| Compound | Symmetry | Functional | Result |
|---|---|---|---|
| monoclinic RhBiSb | P21/c | r²SCAN | small-sphere absorption in water over the 400–700 nm range 7.9 μm²/μm³; small-sphere absorption in water over the 700–1350 nm range 3.1 μm²/μm³ |
| monoclinic ordered Ba3Sb1.5As0.5 | P21/c | r2SCAN+rVV10 | principal component of the electric field gradient at the arsenic site 4.78 ×10²¹ V/m²; quadrupole asymmetry parameter for arsenic 0.42; magnitude of e²qQ/h at the As site 35.9 MHz; highest pure quadrupole resonance frequency of arsenic 18.5 MHz |
| monoclinic Y3GeTe2 | C2/c | r2SCAN+rVV10 | hyperbolic window width 0.00 eV; mean imaginary part of the interband dielectric function from 800 to 2500 nm 3.4 |
| tetragonal ordered Hf4.5Ti0.5In | P4/mmm | r²SCAN | partial DOS of Hf 5d states at E_F per eV and Hf atom 0.83; partial DOS of Ti 3d states at E_F per eV and Ti atom 1.03; partial DOS of In 5s states at E_F per eV and In atom 0.033; partial DOS of In 5p states at E_F per eV and In atom 0.32 |
| orthorhombic Mg5NiPd6 | Immm | r²SCAN | electronic DOS at the Fermi energy 0.41 per eV per atom |
| monoclinic Zr3Zn4In2 | C2/m | r²SCAN | Zr 4d orbital occupancy per atom 3.4; normalized first moment of the occupied Zr 4d projected density of states about E_F -1.76 eV; Zn 3d orbital occupancy per atom 9.9; normalized first moment of the occupied Zn 3d projected density of states about E_F -7.40 eV; In 5s orbital occupancy per atom 1.3; normalized first moment of the occupied In 5s projected density of states about E_F -6.39 eV |
| monoclinic Sc6SbS5 | C2/m | r²SCAN | elastic stiffness constant C44 73.7 GPa; elastic stiffness constant C55 77.1 GPa; elastic stiffness constant C66 55.5 GPa; elastic stiffness constant C15 -27.9 GPa; elastic stiffness constant C25 27.6 GPa; elastic stiffness constant C35 -0.9 GPa |
| triclinic NaPr(SeO4)2 | P-1 | r²SCAN | bulk elastic modulus 57 GPa |
| tetragonal Sc2CuGa9 | P4/mmm | r²SCAN | plasma frequency 5.36 eV; √⟨v_F²⟩ 7.54 ×10⁵ m/s; ρ_0 × λ 14.2 ×10⁻¹⁶ Ω m²; minimum plasma frequency 4.51 eV; largest intraband plasma frequency 5.74 eV; ρ_0λ along the best axis 13.0 ×10⁻¹⁶ Ω m² |
| Na2PbHfCl8 | P2/m | r2SCAN+rVV10 shifted to the HSE06 gap | direct-transition absorption onset at α = 1 × 10⁴ cm⁻¹ 3.61 eV; computed E_onset − E_g 0.04 eV; direct-transition absorption onset at α = 10 × 10⁴ cm⁻¹ 5.23 eV; direct optical absorption coefficient α at λ = 589 nm 0.00 per μm; photovoltaic efficiency limit of a 0.5 μm film from direct optical transitions 0.8 % |
| trigonal ordered Hf0.75Ti0.25Sb0.5As0.5 | P3m1 | r²SCAN | Im ε_inter at ħω = 0.5 eV 54; Im ε_inter at ħω = 0.75 eV 41; Im ε_inter at ħω = 1 eV 34; Im ε_inter at ħω = 1.25 eV 27; Im ε_inter at ħω = 1.5 eV 20; Im ε_inter at ħω = 2 eV 17 |
| tetragonal CoNi12Rh3 | P4/mmm | r²SCAN | plasma frequency 5.45 eV; √⟨v_F²⟩ 3.51 ×10⁵ m/s; ρ_0 × λ 7.38 ×10⁻¹⁶ Ω m²; minimum plasma frequency 5.24 eV; largest intraband plasma frequency 5.56 eV; ρ_0λ along the best axis 7.00 ×10⁻¹⁶ Ω m² |